compound  symmetry  functional  Sommerfeld coefficient γ (r2SCAN, SOC-corrected where applicable) [mJ/(mol K²)]
SmNi2As2  P4/nmm  r2SCAN with the coupling to phonons  5.69
Ti3Al2O  P4132  r2SCAN with the coupling to phonons  8.66